## individual Ag atom on the (100) surface of Ta
GGA-PBEsol results
remark: the same calculation in r2SCAN+rVV10 missed its lab check on barriers
hopping diffusion barrier in the easiest direction: 0.555 eV

## adsorbed W monomer on compressively strained Cu(110) (3%, biaxial)
RPBE results
remark: not checked against measurements; the adatom is metastable, as it's lower once it enters or rearranges the surface; the adatom is partly embedded, or the surface buckles under it
hopping diffusion barrier in the easiest direction: 0.457 eV
hopping diffusion barrier in the second easiest direction: 2.087 eV
barrier for exchange with a surface atom: 0.165 eV

## a single Ag adatom on W(110) under 3% of biaxial tension
RPBE results
remark: not checked against measurements
hopping diffusion barrier in the easiest direction: 0.166 eV

## individual Au atom on the (10-10) surface of Ru
RPBE results
remark: the same calculation in r2SCAN+rVV10 missed its lab check on barriers; the program warned about an electronic state; the slab's magnetism may be an artefact
hopping diffusion barrier in the easiest direction: 0.184 eV
hopping diffusion barrier in the second easiest direction: 0.407 eV

## single Co adatom on Mo(110) with Mn in a quarter of its top layer
RPBE results
remark: not checked against measurements; the added element's arrangement is assumed
hopping diffusion barrier in the easiest direction: 0.473 eV